Calculated properties

Mg₃MoN₄ (space group Pmn2₁) was studied in r²SCAN, where its ΔEf equals -1.01 eV/atom.
Nb2Se3 (space group P-62c) was studied in r2SCAN+rVV10, where its ΔEf equals -1.01 eV/atom.
YRe₄Si₂ (space group P4₂/mnm) (spin-restricted) was studied in r²SCAN, where its ΔEf equals -0.52 eV/atom.
Within r²SCAN, BeCN₂ (space group I4̄m2) is found to have a ΔEf of -0.54 eV/atom.
Ru₄ZnGeSi₃ (space group Cmcm) was studied in r²SCAN, where its ΔEf equals -0.44 eV/atom.
Within r²SCAN, Ti4N3 (space group I4/mmm) is found to have a ΔEf of -1.73 eV/atom.
Within r²SCAN, Pt3PbSb2 (space group Cmcm) is found to have a ΔEf of -0.39 eV/atom.
Mg₄Pd₅Sb₄ (space group P4̄3m) was studied in r2SCAN+rVV10, where its ΔEf equals -0.63 eV/atom.
Ta₃W₄C₃ (space group P3̄m1) was studied in r²SCAN, where its ΔEf equals -0.15 eV/atom.
Within r2SCAN+rVV10, K₂AgSbS₄ (space group I4̄) is found to have a ΔEf of -0.76 eV/atom.
Within r2SCAN+rVV10, PF₅ (space group P6₃/mmc) is found to have a ΔEf of -2.83 eV/atom.
NaCl-type PaN was studied in r²SCAN, where its ΔEf equals -1.78 eV/atom.
Mg24Ti5RuN24 (space group P1) was studied in r2SCANh, where its ΔEf equals -1.07 eV/atom.
FrScO2 (space group P4/nmm) was studied in r2SCAN+rVV10, where its ΔEf equals -2.91 eV/atom.
CsRbAgNbS₄ (space group C2/c) was studied in r2SCAN+rVV10, where its ΔEf equals -1.21 eV/atom.
Sm4RhSn4 (space group C2/m) was studied in PBEsol, where its ΔEf equals -0.83 eV/atom.